Calculated properties

Bi2MgO6 (magnesium bismuthate) in P4_2/mnm by r2SCAN → mean voltage with Li down to 1.5 V 2.31 V, capacity for Li down to 1.5 V 498 mAh/g, change of volume with Li down to 1.5 V 84 %
K2PbCl6 in P21/c by r2SCAN+rVV10 → mean voltage with Li down to 1.5 V 2.94 V, capacity for Li down to 1.5 V 215 mAh/g, change of volume with Li down to 1.5 V 12 %
CaBiF7 in Cmcm by r2SCAN → mean voltage with Li down to 1.5 V 3.96 V, capacity for Li down to 1.5 V 351 mAh/g, change of volume with Li down to 1.5 V -5 %
PbZrF8 in Pc by r2SCAN+rVV10 → mean voltage with Li down to 1.5 V 3.86 V, capacity for Li down to 1.5 V 238 mAh/g, change of volume with Li down to 1.5 V 30 %
LiTiOF3 in P1, metal: Li, role: cathode by r2SCAN → mean voltage with Li down to 1.5 V 1.93 V, capacity for Li down to 1.5 V 419 mAh/g, change of volume with Li down to 1.5 V -13 %
KCu4MgV3O13 in P21/m by r2SCAN → mean voltage with Li down to 1.5 V 2.96 V, capacity for Li down to 1.5 V 316 mAh/g, change of volume with Li down to 1.5 V 27 %, share of the capacity that fully reducing Cu could supply 100 %
CsFeF6 in R-3 by r2SCAN+U → mean voltage with Li down to 1.5 V 3.88 V, capacity for Li down to 1.5 V 443 mAh/g, change of volume with Li down to 1.5 V 10 %
Cu3(AsO4)2 in P-1 by r2SCAN → mean voltage with Li down to 1.5 V 3.23 V, capacity for Li down to 1.5 V 343 mAh/g, change of volume with Li down to 1.5 V 29 %, share of the capacity that fully reducing Cu could supply 100 %